| crystal | symmetry | method | result |
|---|---|---|---|
| Ta2VRh | P4/mmm | DFT (r2SCAN) | shortest Ta–V distance 2.70 angstrom; shortest Ta–Rh distance 2.76 angstrom |
| trigonal Sr₃Al₂HfO₉ | P3̄m1 | DFT (r2SCAN) | shortest Al–O distance 1.87 angstrom; shortest Hf–O distance 2.05 angstrom; shortest Sr–O distance 2.71 angstrom |
| tetragonal NH₄AlCl₄ | I4₁/a | r2SCAN+rVV10 | shortest N–H distance 1.02 angstrom; shortest Al–Cl distance 2.15 angstrom |
| tetragonal Y₂MgNi₄Ge₃ | P4̄m2 | DFT (r2SCAN) | shortest Ni–Ge distance 2.30 angstrom; shortest Mg–Ni distance 2.46 angstrom; shortest Y–Ge distance 3.07 angstrom |
| orthorhombic ZrAuGaSn | Pmmm | DFT (r2SCAN) | shortest Au–Sn distance 2.94 angstrom; shortest Zr–Ga distance 2.94 angstrom |
| KPuSn2F8 | P-1 | r2SCAN+U | shortest Sn–F distance 2.06 angstrom; shortest Pu–F distance 2.22 angstrom; shortest K–F distance 2.60 angstrom |
| orthorhombic Tl₄Se₂S | Cmcm | r2SCAN+rVV10 | shortest Tl–S distance 2.62 angstrom; shortest Tl–Se distance 2.68 angstrom |
| orthorhombic Rb₂Np₂O₇ | Imma | DFT (r2SCAN) | shortest Np–O distance 1.83 angstrom; shortest Rb–O distance 2.75 angstrom |
| orthorhombic ScMg₂In | Cmcm | DFT (r2SCAN) | dNN(Mg–Mg) 3.03 angstrom; shortest Sc–In distance 3.05 angstrom |
| triclinic YZn₂Ga₃ | P1̄ | DFT (r2SCAN) | shortest Zn–Ga distance 2.42 angstrom; shortest Y–Ga distance 3.04 angstrom |
| tetragonal Mg₃Ag₁₂In | P4/mmm | DFT (r2SCAN) | dNN(Ag–Ag) 2.90 angstrom; shortest Mg–Ag distance 2.90 angstrom; shortest Ag–In distance 2.93 angstrom |
| monoclinic K₄Co₃F₁₂ | C2/m | r2SCAN+U | shortest Co–F distance 1.84 angstrom; shortest K–F distance 2.65 angstrom |